Formula, Space group, Case, Method, Remark, Surface energy σ [J/m^2]
PaAu2, P6/mmm, (10-11) surface, r²SCAN+rVV10, -, 1.69
MoNiP2, "P63/mmc, hexagonal", "(11-28) face, treated as non-magnetic", DFT (r2SCAN), -, 1.73
AgZnGaTe3, "I-42d, tetragonal", (0 0 1) face, DFT (r2SCAN), -, 0.36
SrCa(CO3)2, Pmc21, (010) surface, DFT (r2SCAN), -, 0.78
USbAs, "P4/nmm, tetragonal", (1 1 1) face, r²SCAN+rVV10, -, 0.96
SrMnO3, Pm-3m, (211) surface, DFT (r2SCAN), -, 1.32
Ba8Au5, "C2/m, monoclinic", (3 1 -2) face, DFT (r2SCAN), -, 0.35
KBa3Pt8, "R3m, rhombohedral", (0001) face, DFT (r2SCAN), -, 0.91
Mg14ZnAl, "P-6m2, hexagonal", (0001) face, DFT (r2SCAN), -, 0.60
BaCu2In5, "Immm, orthorhombic", (1 2 1) face, DFT (r2SCAN), -, 0.67
BaFeF4, Cmc21, (010) surface, DFT (r2SCAN), -, 0.37
Cu3SbSe4, I-42m, (112) surface, DFT (r2SCAN), -, 0.31
TaZnAl, "Amm2, orthorhombic", (1 0 0) face, DFT (r2SCAN), -, 2.01
AgZnInTe3, "Cm, monoclinic", (1 1 2) face, r²SCAN+rVV10, -, 0.41
Y3GaS6, "Cmc21, orthorhombic", (2 2 1) face, DFT (r2SCAN), -, 0.60
DyScTe, "P4/nmm, tetragonal", (1 0 0) face, DFT (r2SCAN), -, 0.93
Ge15RuTe8Se8, P1, (-311) surface, DFT (r2SCAN), may be polar, 0.23
Zr5Ge4, "P63/mcm, hexagonal", (10-10) face, DFT (r2SCAN), -, 1.66
Fe3Co4Al, "Im-3m, cubic", (3 1 0) face, DFT (r2SCAN), -, 2.91
Pb15SnTe16, "Im-3m, cubic", (1 0 0) face, DFT (r2SCAN), -, 0.22
AgMg2GaTe4, I-42m, (102) surface, r²SCAN+rVV10, -, 0.45
Fe2B2O5 (iron pyroborate), "P-1, triclinic", (1 0 -2) face, r²SCAN+U, -, 0.44
Au3Sb(NO2)4(NO3)16, "P-1, triclinic", (1 0 0) face, r²SCAN+rVV10, -, 0.21
NiBeP, "Pnma, orthorhombic", "(0 1 1) face, treated as non-magnetic", DFT (r2SCAN), -, 0.89
Ag4ZnGa, "Pnma, orthorhombic", (1 0 2) face, RPBE, -, 0.63
ZnIn2SnN4, Pmn21, (010) surface, DFT (r2SCAN), -, 1.50
Hf5Zr5Ga6, Amm2, (231) surface, DFT (r2SCAN), -, 1.87
CsCl-type ScRu, -, (2 1 0) face, DFT (r2SCAN), -, 2.21
Y2GeO2, "I4/mmm, tetragonal", (1 0 0) face, DFT (r2SCAN), -, 0.71
Ruddlesden-Popper barium orthoplumbate, "I4/mmm, tetragonal", (0 0 1) face, DFT (r2SCAN), -, 0.63
HfZr5N3, Cmmm, (131) surface, DFT (r2SCAN), -, 2.33
Na7Sr8Mn8CuH48, Imm2, (10-1) surface, DFT (r2SCAN), -, 0.47